[SOGGA] tetragonal FeNi₅ (110) surface (P4/mmm, no. 123), thickness t = 3.5 Å: density of states within about 0.2 eV of the Fermi level = 1.444 states/eV per atom, spin polarisation near the Fermi level = -73.17 %, largest spin moment on one atom = 3.063 μB
[DFT-r2SCAN] Fe4PdNi5 (Pmmm), (110) surface, 8.2 Å film: density of states within about 0.2 eV of the Fermi level = 0.753 states/eV per atom, spin polarisation near the Fermi level = -68.01 %, largest spin moment on one atom = 3.145 μB
[rev-vdW-DF2] Hf2Sn (I4/mmm), (001) surface, 9.6 Å film: density of states within about 0.2 eV of the Fermi level = 1.477 states/eV per atom
[DFT (LDA)] Pt3Ag2, (0001) film, about 12 Å thick: density of states within about 0.2 eV of the Fermi level = 0.675 states/eV per atom
[vdW-DF2] orthorhombic Ag₇Zn₂Ga₂ (010) surface (Imm2, no. 44), thickness t = 17.6 Å: density of states within about 0.2 eV of the Fermi level = 0.296 states/eV per atom
[vdW-DF3-opt2] tetragonal Sc₃Ru₂Ni (110) surface (P4/mmm, no. 123), thickness t = 9.0 Å: density of states within about 0.2 eV of the Fermi level = 0.788 states/eV per atom
[SCC-DFTB (tight binding)] 4H-Ag (11-20) surface (P6₃/mmc, no. 194), thickness t = 5.7 Å: density of states within about 0.2 eV of the Fermi level = 0.395 states/eV per atom
[v2-sregTM] Fe3Si (P63/mmc), (0001) surface, 8.1 Å film: density of states within about 0.2 eV of the Fermi level = 0.688 states/eV per atom, spin polarisation near the Fermi level = -16.57 %, largest spin moment on one atom = 2.216 μB
[DFT-r2SCAN] rhombohedral Hf₂InN (11-20) surface (R3m, no. 160), thickness t = 6.4 Å: density of states within about 0.2 eV of the Fermi level = 0.483 states/eV per atom
[DFT-HSE06] Zr₃NbBi, (001) film, around 11 Å in thickness, indices relative to the ordered structure's axes, outermost Bi exchanged for Sb: density of states within about 0.2 eV of the Fermi level = 1.005 states/eV per atom
[BLYP] trigonal NiSnSb₂ (11-20) surface (P3m1, no. 156), thickness t = 4.1 Å: density of states within about 0.2 eV of the Fermi level = 0.805 states/eV per atom
[DFT-r2SCAN] monoclinic CoCu₂ (001) surface (P2/m, no. 10), thickness t = 18.5 Å: density of states within about 0.2 eV of the Fermi level = 0.571 states/eV per atom, spin polarisation near the Fermi level = -47.38 %, largest spin moment on one atom = 1.987 μB
[DFT-r2SCAN] tetragonal MgZr₂Ti (110) surface (P4/mmm, no. 123), thickness t = 8.5 Å: density of states within about 0.2 eV of the Fermi level = 1.194 states/eV per atom
[DFT-r2SCAN] IrCo3Ni (R3m): density of states within about 0.2 eV of the Fermi level = 0.829 states/eV per atom, spin polarisation near the Fermi level = -56.01 %, shear modulus (Hill average) = 120.6 GPa, Young's modulus (Hill average) = 309.2 GPa, elastic constant C11 = 464.1 GPa, elastic constant C12 = 155.8 GPa
[WC] Nb₂WMo, (110) film, around 9 angstroms thick, outermost molybdenum swapped out for tantalum: density of states within about 0.2 eV of the Fermi level = 0.883 states/eV per atom
[DFT-HSE06] Sr3Pd2Ge4 (C2/m), (001) surface, 17.5 Å film: density of states within about 0.2 eV of the Fermi level = 0.283 states/eV per atom
[r2SCAN+SOC] tetragonal TiRu₄Ge₃ (100) surface (I4/mmm, no. 139), thickness t = 4.2 Å: density of states within about 0.2 eV of the Fermi level = 0.927 states/eV per atom
[DFT-PBEsol] hexagonal YScCSe (P6₃mc, no. 186): density of states within about 0.2 eV of the Fermi level = 0.088 states/eV per atom, shear modulus (Hill average) = 75.81 GPa, Young's modulus (Hill average) = 186.0 GPa, elastic constant C11 = 203.1 GPa, elastic constant C12 = 68.34 GPa, elastic constant C13 = 61.74 GPa
[TM] tetragonal NaPoSe₂ (101) surface (I4₁/amd, no. 141), thickness t = 10.7 Å: density of states within about 0.2 eV of the Fermi level = 0.171 states/eV per atom
[DFT-HSE06] tetragonal Ti₄Co (100) surface (I4/m, no. 87), thickness t = 14.0 Å: density of states within about 0.2 eV of the Fermi level = 0.766 states/eV per atom
[DFT-r2SCAN] orthorhombic Ni₃Cu₂Ga (100) surface (Cmmm, no. 65), thickness t = 3.7 Å: density of states within about 0.2 eV of the Fermi level = 0.794 states/eV per atom
[rev-vdW-DF2] tetragonal Sr₂Cu (I4/mcm, no. 140): density of states within about 0.2 eV of the Fermi level = 0.848 states/eV per atom
[DFT-HSE06] orthorhombic HfZr₂N (010) surface (Immm, no. 71), thickness t = 10.9 Å: density of states within about 0.2 eV of the Fermi level = 0.519 states/eV per atom
[PBEsol+D3(BJ)] monoclinic In₄Bi (010) surface (C2/m, no. 12), thickness t = 9.4 Å: density of states within about 0.2 eV of the Fermi level = 0.511 states/eV per atom